Computed values

We ran r2SCAN+rVV10 on ZrO2 in the polar orthorhombic Pca2_1 structure with Al replacing 6.25% and Ga replacing 6.25% of the cations, charge-balanced by vacancies on 3.12% of the O sites (stress-free, one quasi-random Zr28Al2Ga2O62 cell) (remark: the polar phase is strongly distorted) and found that its ρ is 5.783 g/cc and its effective polar phonon wavenumber is 278 cm^-1.
We ran r²SCAN on Y-doped wurtzite AlN with Y on 50% of cation sites (stress-free, one quasi-random Al24Y24N48 cell, lowest unconstrained path found for polarization reversal in 48 formula units) (remark: not checked against measurements) and found that its polarization switching barrier is 29.1 meV per formula unit.
When gaseous CuHF (name: fluorohydridocopper) is calculated with ωB97M-V without VV10//ωB97X-D3(BJ), the total dipole moment is 2.29 D.
We ran r2SCAN on r2SCAN+rVV10 geometries on a B atom (bonded to 3 O) of gaseous triethoxyborane (B(OEt)3) (isolated molecule) and found that its ground-state Bader charge of B is 2.35 e and its atoms-in-molecules (AIM) charge on B with the core vacancy present and its charge counted is 2.07 e.
We ran HSE06 on r2SCAN geometries on a Zn atom (neighbours O at 2.03, 2.04, 2.04 and 2.27 Å; nearest metal Zn at 2.89 Å; 2.03 Å from the defect) at an O vacancy (charge +1; the missing O was bonded to 1 Ga and 3 Zn; nearest metals Zn at 1.7 Å, Zn at 2.0 Å, Zn at 2.6 Å, Ga at 2.7 Å and Ga at 3.4 Å) in In-Ga-Zn oxide (amorphous, 1:3:6 metal atomic ratio) (remark: a learned potential made the glass; this form is never the stable one in HSE06) and found that its local s spin magnetization inside the PAW sphere is 0.030 electrons, its p component of the local spin magnetization in the PAW sphere is 0.023 electrons and its d contribution to the atomic spin moment inside the PAW sphere is 0.009 electrons.
When the gas-phase reaction [ZnMe(NEt2)]2 → 2 ZnMe(NEt2) is calculated with r2SCAN-D4//PBE0-D3(BJ) (remark: not checked against measurements), the ΔH_diss at 298 K is 110.2 kJ/mol.
We ran RPBE//rev-vdW-DF2 on the reaction 4 IrAl(s) + [Al(N(CH3)2)3]2(g) → 6 AlN(s) + 4 Ir(s) + 3 C(s) + 9 CH4(g) (remark: this method missed its lab check, putting depositions too far uphill) and found that its electronic reaction energy ΔEr is -10.54 eV, its ΔG_rxn (200 °C, each gas at 1 bar) is -15.96 eV, its ΔG_rxn (300 °C, each gas at 1 bar) is -16.92 eV and its ΔG_rxn (400 °C, each gas at 1 bar) is -17.86 eV.
When the aqueous cleavage of the Ge-F bond of [GeF5-F]²⁻ by OH⁻ (3 further explicit waters, etchant at 1 mol/L, dissociative path) is calculated with PBE0-D3(BJ)/SMD//B3LYP-D4 (remark: this method missed its lab check; the change with temperature is unreliable; continuum solvation is poor at so high a charge; rough, as its top isn't a saddle), the common logarithm of the transition-state theory (TST) rate per bond per second in 1 molar etchant at 80 °C is -9.0.
When the bcc Mo(110) / 6 atomic planes of Ta-terminated anti-CdI2-type Ta2N(0001) / bcc Mo(110) junction (listed from the bottom up, matched at 9:8:9 surface cells, strained by up to 2.5%, close-packed rows parallel) is calculated with PBEsol + Landauer transport (remark: the same calculation in r2SCAN missed its lab check on sharp joins of pure metals; an idealized interface), the resistance–area product (RA) is 2.03 fΩ m², the mean electron reflection probability is 70.6 % and the Landauer conductance per unit area is 0.3474 ×10¹⁵ S/m².
We ran ωB97M-V//ωB97X-D3(BJ) on gaseous Mo(CO)5(OH2)⁺ (cation of: aquapentacarbonylmolybdenum) and found that its GS spin multiplicity is 2.
When the reaction O-[C2H6ClSi]* + MoCl5 → O-MoCl4* + [C2H6ClSi]Cl at a full inhibitor layer of dichlorodimethylsilane (bound by SiMe2Cl2 + H* → SiC2H6Cl* + HCl; 2.8 per nm²) on amorphous SiO2 surface bearing 4.1 OH groups per nm² (1.45 nm² cell, gas at 10 Pa) is calculated with transition-state theory on r2SCAN+rVV10 (remark: not checked against measurements; an unconfirmed saddle; one patch of a glass that a learned potential made; the slab has a lower form; with estimated vibrations), the log10 of the site-normalised net rate (s⁻¹) at 250 °C, parallel reactions not considered is -22.4, the log10 of the site-normalised net rate (s⁻¹) at 400 °C, parallel reactions not considered is -17.9 and the log10 of the site-normalised net rate (s⁻¹) at 550 °C, parallel reactions not considered is -14.9.
We ran r2SCAN-D4//ωB97X-D3(BJ) on the gas-phase ion-pair formation e⁻ + SnMe2(CF3) → SnMe2⁺ + CF3⁻ + e⁻ (remark: not checked against measurements) and found that its thermodynamic threshold energy at 0 K is 7.74 eV.